First-principles data

formula  case  method  remark  integrated s spin density within the atom's PAW sphere [electrons]  α minus β p-electron population in the atom's PAW sphere [electrons]  d-orbital spin population in the atom's PAW sphere [electrons]
low-density amorphous InGaZnO₄ (5.24 g/cm³)  In atom (neighbours O at 2.06, 2.15 and 2.21 Å; nearest metal In at 3.29 Å; 2.86 Å from the defect) with the most spin in its sphere at an O vacancy holding one H (charge 0; as H on metal; the missing O was bonded to 2 In and 1 Ga; nearest metals Ga at 1.9 Å, In at 2.3 Å, In at 2.4 Å, In at 2.9 Å and Ga at 3.2 Å)  r²SCAN  a learned potential made the glass; this form is never the stable one in HSE06  0.201  0.049  0.005